tetragonal Ga4SrY (space group I-4m2, No. 119)
functional: r2SCAN
density of states within about 0.2 eV of the Fermi energy: 0.524 states/eV per atom

monoclinic ordered TiNbSi1.25Ge0.75 (space group Pm, No. 6), As_Si center (site 3 of 5), 1 in 10
functional: HSE06
remark: doubtful: it includes the strain energy of another functional's geometry
substitution energy E_sub: 0.1 eV

tetragonal NbTa2 (space group I4/mmm, No. 139)
functional: r2SCAN
calculated bandgap: 0.0 eV

monoclinic Br2Ni (space group P2_1/c, No. 14)
functional: HSE06
calculated bandgap: 2.0 eV
expt.: Br2Ni (phase not stated): band gap = 3.5 eV (charge-transfer gap)

monoclinic Be8O3Se5 (space group Cm, No. 8)
functional: PBEsol+D3(BJ)
V/N: 12 Å³/atom

monoclinic CoNi2Si2Ti (space group P2_1/m, No. 11)
functional: r2SCAN
lattice parameter along the a axis: 5.738 angstrom
lattice constant b: 3.560 angstrom
lattice parameter c: 6.941 angstrom
volumetric mass density: 6.574 g/cc
average nearest-neighbour interatomic distance: 2.313 angstrom
β (conventional cell): 92.47 deg

rhombohedral I6In2Zr (space group R-3, No. 148)
functional: LDA
electron effective mass m*: 1.38 m₀

orthorhombic Cu2S3Si (space group Cmc2_1, No. 36), vanadium dopant on a silicon site, 1 in 6
functional: HSE06+SOC
calculated ε(lowest unoccupied) − ε(highest occupied): 1.239 eV
net spin magnetisation per cell: 1 μB
largest single-site spin moment (m_max): 1.259 μB
largest orbital moment magnitude on any atom: 0.022 μB

orthorhombic LaSi4Y3 (space group Amm2, No. 38)
functional: MACE-MPA-0 (machine-learned potential)
V/N: 23 Å³/atom

post-perovskite CoF3Na (110) surface, 5.7 Å film
functional: HSE06
average nearest-neighbour interatomic distance: 2.023 angstrom
film thickness measured between the outermost atomic centers: 4.999 angstrom
minimum atomic pair distance r_min: 1.909 angstrom

monoclinic BaI2O6 (space group C2/c, No. 15), K_Ba center, 1 in 4
functional: PBEsol
substitution energy E_sub: 5.2 eV

Al2Au2Cu3, (001)-oriented slab, about 13 Å thick (on the ordered crystal's own axes), with Si for the outermost Al
functional: PBEsol
density of states within about 0.2 eV of the Fermi energy: 0.413 states/eV per atom